DFT (PBEsol) run on Ti2RuAl (Pmma, no. 51), (101) surface finished: surface energy σ = 2.07 J m⁻²
r2SCAN+D4 run on Al7Te8I3Cl2 (P1) finished: formation energy = -0.74 eV/atom
HSE06 hybrid DFT run on Dy2MgGeO6 (P21/c, no. 14) finished: volumetric mass density = 7.91 g cm⁻³, energy relative to competing phases = 8 meV atom⁻¹
a fit to the RPA's screening (on r2SCAN's bands) run on half-Heusler TiIrSb finished: inverse range of the dielectric screening = 1.41 Å⁻¹